1. 1T-tantalum carbosulfide: PBE cell volume per atom 18 A^3/atom
2. Ti3SbN (Cmcm): r2SCAN D_calc 6.25 g/cc, E_hull (compound itself excluded from the hull) 12 meV atom⁻¹, cohesive energy per atom 5.39 eV atom⁻¹, DOS at EF 0.76 per eV per atom
3. Cr4KO8 (I4/m): r2SCAN max. atomic moment 1.94 Bohr magnetons, μ_0M_s 0.75 T, modulus of the electron spin polarization P(EF) 100 % [experimental value: saturation moment per atom = 0.68 μB]
4. Pt5Hf2Sc2U (Cmcm): r2SCAN formation energy from the elements -1.2 eV atom⁻¹